At the vdW-DF-cx level, monoclinic FeCo2Pd5 [No. 6] shows a density of states within about 0.4 eV of the Fermi energy of 1.000 states/eV per atom, a spin polarisation near the Fermi level of -55.79 % and a highest spin magnetic moment among all atomic sites of 3.057 μB.
At the LDA level, orthorhombic TiZrNbN3 [No. 42] shows a density of states within about 0.4 eV of the Fermi energy of 0.436 states/eV per atom.
At the LDA level, Bi substituting for Se (next to 3 Mo) in NbMoSe4 [P-6m2] (25% Bi) shows a density of states within about 0.4 eV of the Fermi energy of 0.697 states/eV per atom.
At the PBE level, substitutional cadmium on the thallium site (Cd_Tl) in rhombohedral TlIn [No. 166] (12.5% Cd-doped) shows a density of states within about 0.4 eV of the Fermi energy of 0.490 states/eV per atom.